1. Mo3Cr4(110) surface (#139), 6.3 Å film: DFT (PBEsol) mean density of states in a window of roughly ±0.2 eV centred on EF 0.988 states/eV per atom
2. 1T-platinum(IV) selenide (#164), substitutional lead impurity at the platinum site, 1 in 9: HSE12s mean density of states in a window of roughly ±0.4 eV centred on EF 0.050 states/eV per atom
3. Sr3CoPtO6 (#167): SOGGA maximum site-projected spin moment 2.498 μ_B
4. MgAg3ZnGa(001) surface (#11), 8.9 Å film: WC mean density of states in a window of roughly ±0.2 eV centred on EF 0.314 states/eV per atom
5. ScPdSn (#190), neutral scandium-on-palladium antisite (10-fold site), 36-atom cell: r2SCAN meta-GGA mean density of states in a window of roughly ±0.4 eV centred on EF 0.452 states/eV per atom
6. WMoSSe3 (#187), neutral selenium-site vacancy (site 3 of 3), 36-atom cell: DFT-LDA computed largest Eg near the Fermi energy 0.329 eV, computed E_LUMO − E_HOMO 0.329 eV
7. Sr2In3 (#12), substitutional mercury impurity at the indium site (9-fold site), 1 in 18: r2SCAN meta-GGA unit-cell parameter a 11.10 angstrom, unit-cell edge length b 11.21 angstrom, lattice parameter c 5.211 angstrom, average nearest-neighbor distance at the 9-coordinate dopant site 3.340 angstrom, relative change in volume per atom -0.277 %
8. Tl3SeF(100) surface (#11), 15.2 Å film: MS0 computed minimum direct energy gap 1.378 eV